Computed values

O sitting interstitially at the (011) twin boundary in TiSi2 (C54 structure), one solute atom per 1.13 nm², with a the shortest axis and c the longest by GGA-PBEsol (remark: not checked against measurements) → most negative segregation energy from an interstitial site in bulk TiSi2 (negative if segregation is favoured) -0.72 eV